In5Ga3As8 [Pmm2], Pmm2 order with 54% unlike pairs; DFT (PBEsol); energy relative to the Pmm2 ordering with 38% unlike pairs -0.131 meV atom⁻¹